Computed values

Q: What does HSE06 on r2SCAN geometries give for the recoil ejection of OH from the surface of hydroxylated α-Al2O3(0001), with 15.3 bridging OH per nm² (outward momentum normal to the surface imparted to the entire OH moiety, attached via 2 O–Al bonds with its O lying 0.86 Å beneath the topmost atom, 1.37 nm² simulation cell, 0 K) (remark: not checked against measurements)?
A: The frozen-atom removal energy (to take neutral OH far away with every atom frozen) is 6.54 eV.

Q: What does r2SCAN+rVV10 on r2SCAN geometries give for the recoil ejection of Cl from the surface of hydroxylated monoclinic HfO2(-111), with 2.3 terminal OH and 2.3 bridging OH per nm², then modified (OH replaced by Cl: 3.1 per nm²) (Cl sitting 0.28 Å below the top atom, 2-fold coordinated to substrate Hf, kicked straight out along the normal, lateral cell area 1.31 nm², 0 K) (remark: not checked against measurements)?
A: The frozen-atom removal energy (to take neutral Cl far away with every atom frozen) is 5.84 eV.

Task: estimate the r2SCAN+rVV10 on r2SCAN geometries result for the recoil ejection of SiH2 from the surface of Si(111), with one H on each top Si atom, then modified (added H: 3.5 per nm²) (kick along the outward normal to the group SiH2 as a whole, which has 2 Si-Si bonds to the surface and whose Si lies 0.94 Å below the highest atom, 1.15 nm² cell at 0 K) (remark: the same calculation in r2SCAN missed its lab check on differences between elements' cohesive energies).
Answer: frozen-atom removal energy (to take neutral SiH2 far away with every atom frozen) 5.14 eV

Q: What does HSE06 on r2SCAN geometries give for the recoil ejection of CH from the surface of diamond(111), with one H on each top C atom (CH with 3 C-C bonds to the surface given a translational kick straight out along the normal, its C starting 1.10 Å under the highest atom, in a 0.88 nm² cell at 0 K) (remark: the same calculation in r2SCAN missed its lab check on differences between elements' cohesive energies)?
A: The frozen-atom removal energy (to take neutral CH far away with every atom frozen) is 12.31 eV.

Q: What does r2SCAN+rVV10 on r2SCAN geometries give for the recoil ejection of N from the surface of pristine TiN(100) (kick 25° from the outward normal at a random open azimuth to the N atom, which has 5 N-Ti bonds to the surface and is outermost, 0.71 nm² cell at 0 K) (remark: not checked against measurements)?
A: The frozen-atom removal energy (to take neutral N far away with every atom frozen) is 8.49 eV.

Q: What does PBEsol on r2SCAN geometries give for the recoil ejection of NH4 from the surface of rearranged form of amorphous Si3N4 with NH2 and NH, then modified (added HCl: 5.2 per nm²) (kick along the outward normal to the group NH4 as a whole, which has no covalent bonds to the surface and whose N lies 1.01 Å below the highest atom, 1.16 nm² cell at 0 K) (remark: not checked against measurements; it's an ion on the surface but leaves neutral, so this includes moving an electron; a learned potential made the glass)?
A: The frozen-atom removal energy (to take neutral NH4 far away with every atom frozen) is 5.25 eV.

Q: What does r2SCAN meta-GGA give for the recoil ejection of SiH2 from the surface of Si0.5Ge0.5(100)-(2×1), with one H on each dimer atom, then modified (added HCl: 0.8 per nm²) (kick along the outward normal to the group SiH2 as a whole, which has 2 Si-Si bonds to the surface and whose Si lies 1.84 Å below the highest atom, 1.22 nm² cell at 0 K) (remark: not checked against measurements)?
A: The frozen-atom removal energy (to take neutral SiH2 far away with every atom frozen) is 5.13 eV.

Task: estimate the r2SCAN meta-GGA result for the recoil ejection of Cl from the surface of initially bare W(110), then modified (added Cl: 7.1 per nm²) (kick along the outward normal to the Cl atom, which has 3 Cl-W bonds to the surface and is outermost, 0.85 nm² cell at 0 K) (remark: this method missed its lab check on differences between elements' cohesive energies).
Answer: frozen-atom removal energy (to take neutral Cl far away with every atom frozen) 4.01 eV

Task: estimate the PBEsol on r2SCAN geometries result for the recoil ejection of MoO from the surface of monolayer of MoS2, then modified (S replaced by O: 2.9 per nm²) (kick along the outward normal to the group MoO as a whole with ligands that it shared with its neighbours, which has 4 Mo-S, 1 Mo-O and 2 O-Mo bonds to the surface and whose Mo lies 1.66 Å below the highest atom, 1.40 nm² cell at 0 K) (remark: not checked against measurements).
Answer: frozen-atom removal energy (to take neutral MoO far away with every atom frozen) 16.63 eV

Q: What does r2SCAN meta-GGA give for the recoil ejection of Si(OH)2 from the surface of α-quartz SiO2(0001) with 9.7 geminal silanols per nm² (kick along the outward normal to the group Si(OH)2 as a whole, which has 2 Si-O bonds to the surface and whose Si lies 1.00 Å below the highest atom, 1.44 nm² cell at 0 K) (remark: not checked against measurements)?
A: The frozen-atom removal energy (to take neutral Si(OH)2 far away with every atom frozen) is 11.96 eV.

Q: What does HSE06 on r2SCAN geometries give for the recoil ejection of As from the surface of pristine In0.5Ga0.5As(110) (kick along the outward normal to the As atom, which has 2 As-In and 1 As-Ga bonds to the surface and is outermost, 1.46 nm² cell at 0 K) (remark: not checked against measurements)?
A: The frozen-atom removal energy (to take neutral As far away with every atom frozen) is 5.16 eV.

Task: estimate the r2SCAN+rVV10 on r2SCAN geometries result for the recoil ejection of Ge(SH) from the surface of Ge(100)-(2×1), with one SH and one H on each dimer, and every SH on the same side of the row (Ge(SH) with 3 Ge-Ge bonds to the surface given a translational kick straight out along the normal, its Ge starting 2.38 Å under the highest atom, in a 1.28 nm² cell at 0 K) (remark: the same calculation in r2SCAN missed its lab check on differences between elements' cohesive energies).
Answer: frozen-atom removal energy (to take neutral Ge(SH) far away with every atom frozen) 5.28 eV

Task: estimate the r2SCAN+rVV10 on r2SCAN geometries result for the recoil ejection of Cl from the surface of initially bare Cu(111), then modified (added Cl: 6.1 per nm²) (kick along the outward normal to the Cl atom, which has 3 Cl-Cu bonds to the surface and is outermost, 0.66 nm² cell at 0 K) (remark: the same calculation in r2SCAN missed its lab check on differences between elements' cohesive energies).
Answer: frozen-atom removal energy (to take neutral Cl far away with every atom frozen) 3.68 eV

Task: estimate the RPBE on r2SCAN geometries result for the recoil ejection of Al from the surface of pristine NiAl(110) (kick along the outward normal to the Al atom, which has 6 Al-Ni and 4 Al-Al bonds to the surface and is outermost, 0.92 nm² cell at 0 K) (remark: not checked against measurements).
Answer: frozen-atom removal energy (to take neutral Al far away with every atom frozen) 5.31 eV